crystal, space group, case, functional, remark, result
1T-PtSe2, -, -1% uniaxial strain along [0001], rev-vdW-DF2, without LO-TO splitting, highest phonon wavenumber at q = 0 (without LO–TO splitting) 220 cm-1
AsVSe2Te2, P2/m, -, PBE+D3(BJ), -, DOS within ~0.4 eV of EF 0.464 states/eV per atom; maximum local spin moment 1.040 μ_B
TaVN2, No. 174, -2% biaxial strain in the (0001) plane, GGA-PBE, -, calculated band gap Eg 0.00 eV
SiCO4, No. 3, -, GGA-PBEsol, -, direction-averaged hole mass mh (harmonic mean) 3.935 m_0; arithmetic mean of the Voigt and Reuss shear moduli 75.20 GPa; Young's modulus (Voigt–Reuss–Hill average) 182.3 GPa; Poisson's ratio (Voigt–Reuss–Hill average) 0.212; vL (polycrystal) 8.260 km/s